{"formula": "Ca2MnBr6 (calcium manganese bromide)", "sg": "#12", "xc": "HSE12s", "calculated energy band gap [eV]": 5.08}